First-principles data

1. hexagonal vanadium aluminium carbide [P6₃/mmc], interstitial hydrogen atom (Hᵢ), P_H₂ = 1 bar, solid solution only, compounds not considered: r2SCAN+rVV10 on rescaled r2SCAN geometries (remark: not checked against measurements) base-10 logarithm of the solid solubility of hydrogen at 100 °C in atoms per matrix atom -6.8, base-10 logarithm of the solid solubility of hydrogen at 400 °C in atoms per matrix atom -5.4, base-10 logarithm of the solid solubility of hydrogen at 800 °C in atoms per matrix atom -4.7
2. cubic palladium [Fm-3m], H trapped at a vacancy, vacancies in thermal equilibrium, H₂ partial pressure of 1 bar, neglecting compound formation: PBEsol on rescaled r2SCAN geometries (remark: not checked against measurements; run without spin, though r2SCAN would give the crystal moments) base-10 logarithm of the solid solubility of hydrogen at 100 °C in atoms per matrix atom -15.3, base-10 logarithm of the solid solubility of hydrogen at 400 °C in atoms per matrix atom -9.6, base-10 logarithm of the solid solubility of hydrogen at 800 °C in atoms per matrix atom -6.9
3. cubic trinickel aluminide [Pm-3m], interstitial hydrogen atom (Hᵢ), P_H₂ = 1 bar, solid solution only, compounds not considered: RPBE on rescaled r2SCAN geometries (remark: not checked against measurements; run without spin, though r2SCAN would give the crystal moments) base-10 logarithm of the solid solubility of hydrogen at 800 °C in atoms per matrix atom -2.5
4. hexagonal Ta₂AlC [P6₃/mmc], interstitial hydrogen atom (Hᵢ), P_H₂ = 1 bar, solid solution only, compounds not considered: PBEsol on rescaled r2SCAN geometries (remark: not checked against measurements) base-10 logarithm of the solid solubility of hydrogen at 100 °C in atoms per matrix atom -5.9, base-10 logarithm of the solid solubility of hydrogen at 400 °C in atoms per matrix atom -4.9, base-10 logarithm of the solid solubility of hydrogen at 800 °C in atoms per matrix atom -4.3
5. hexagonal hafnium metal [P6₃/mmc], interstitial hydrogen atom (Hᵢ), P_H₂ = 1 bar, solid solution only, compounds not considered: r²SCAN (remark: beyond the dilute limit, so only a formal value) base-10 logarithm of the solid solubility of hydrogen at 100 °C in atoms per matrix atom 2.3, base-10 logarithm of the solid solubility of hydrogen at 400 °C in atoms per matrix atom -0.1, base-10 logarithm of the solid solubility of hydrogen at 800 °C in atoms per matrix atom -1.2
6. cubic nickel [Fm-3m], interstitial hydrogen atom (Hᵢ), FM, at 1 bar H₂, compound formation neglected: PBEsol on rescaled RPBE geometries (remark: beyond the dilute limit, so only a formal value) base-10 logarithm of the solid solubility of hydrogen at 100 °C in atoms per matrix atom -1.5
7. cubic gold dialuminide [Fm-3m], interstitial hydrogen atom (Hᵢ), P_H₂ = 1 bar, solid solution only, compounds not considered: RPBE on rescaled r2SCAN geometries (remark: not checked against measurements) base-10 logarithm of the solid solubility of hydrogen at 100 °C in atoms per matrix atom -18.2, base-10 logarithm of the solid solubility of hydrogen at 400 °C in atoms per matrix atom -11.1, base-10 logarithm of the solid solubility of hydrogen at 800 °C in atoms per matrix atom -7.7
8. cubic hafnium(III) nitride [Fm-3m], interstitial hydrogen atom (Hᵢ), P_H₂ = 1 bar, solid solution only, compounds not considered: r²SCAN (remark: not checked against measurements) base-10 logarithm of the solid solubility of hydrogen at 100 °C in atoms per matrix atom -23.7, base-10 logarithm of the solid solubility of hydrogen at 400 °C in atoms per matrix atom -14.8, base-10 logarithm of the solid solubility of hydrogen at 800 °C in atoms per matrix atom -10.7
9. cubic molybdenum [Im-3m], H trapped at a vacancy, vacancies in thermal equilibrium, H₂ partial pressure of 1 bar, neglecting compound formation: r²SCAN (remark: not checked against measurements) base-10 logarithm of the solid solubility of hydrogen at 100 °C in atoms per matrix atom -37.4, base-10 logarithm of the solid solubility of hydrogen at 400 °C in atoms per matrix atom -21.6, base-10 logarithm of the solid solubility of hydrogen at 800 °C in atoms per matrix atom -14.2
10. TaN [P-62m], interstitial H, under 1 bar of H2, if no compound forms: r2SCAN+rVV10 on rescaled r2SCAN geometries (remark: not checked against measurements) base-10 logarithm of the solid solubility of hydrogen at 100 °C in atoms per matrix atom -15.9, base-10 logarithm of the solid solubility of hydrogen at 400 °C in atoms per matrix atom -10.6, base-10 logarithm of the solid solubility of hydrogen at 800 °C in atoms per matrix atom -8.1
11. hexagonal tantalum diboride [P6/mmm], interstitial hydrogen atom (Hᵢ), P_H₂ = 1 bar, solid solution only, compounds not considered: PBEsol on rescaled r2SCAN geometries (remark: not checked against measurements; the real crystal is probably full of vacancies, unlike this ideal one) base-10 logarithm of the solid solubility of hydrogen at 100 °C in atoms per matrix atom -36.8, base-10 logarithm of the solid solubility of hydrogen at 400 °C in atoms per matrix atom -22.0, base-10 logarithm of the solid solubility of hydrogen at 800 °C in atoms per matrix atom -15.1
12. cubic vanadium metal [Im-3m], H trapped at a vacancy, vacancies in thermal equilibrium, H₂ partial pressure of 1 bar, neglecting compound formation: RPBE on rescaled r2SCAN geometries (remark: not checked against measurements; run without spin, though r2SCAN would give the crystal moments) base-10 logarithm of the solid solubility of hydrogen at 100 °C in atoms per matrix atom -27.2, base-10 logarithm of the solid solubility of hydrogen at 400 °C in atoms per matrix atom -16.3, base-10 logarithm of the solid solubility of hydrogen at 800 °C in atoms per matrix atom -11.2
13. tetragonal titanium trialuminide [I4/mmm], interstitial hydrogen atom (Hᵢ), P_H₂ = 1 bar, solid solution only, compounds not considered: PBEsol on rescaled r2SCAN geometries (remark: not checked against measurements) base-10 logarithm of the solid solubility of hydrogen at 100 °C in atoms per matrix atom -3.1, base-10 logarithm of the solid solubility of hydrogen at 400 °C in atoms per matrix atom -3.3, base-10 logarithm of the solid solubility of hydrogen at 800 °C in atoms per matrix atom -3.3
14. hexagonal elemental ruthenium [P6₃/mmc], interstitial hydrogen atom (Hᵢ), P_H₂ = 1 bar, solid solution only, compounds not considered: r2SCAN+rVV10 on rescaled r2SCAN geometries base-10 logarithm of the solid solubility of hydrogen at 100 °C in atoms per matrix atom -7.0, base-10 logarithm of the solid solubility of hydrogen at 400 °C in atoms per matrix atom -5.4, base-10 logarithm of the solid solubility of hydrogen at 800 °C in atoms per matrix atom -4.7
15. hexagonal Ti₂AlC [P6₃/mmc], interstitial hydrogen atom (Hᵢ), P_H₂ = 1 bar, solid solution only, compounds not considered: r2SCAN+rVV10 on rescaled r2SCAN geometries (remark: not checked against measurements) base-10 logarithm of the solid solubility of hydrogen at 800 °C in atoms per matrix atom -2.2
16. hexagonal cobalt metal [P6₃/mmc], interstitial hydrogen atom (Hᵢ), FM, at 1 bar H₂, compound formation neglected: PBEsol on rescaled RPBE geometries (remark: beyond the dilute limit, so only a formal value) base-10 logarithm of the solid solubility of hydrogen at 100 °C in atoms per matrix atom -1.4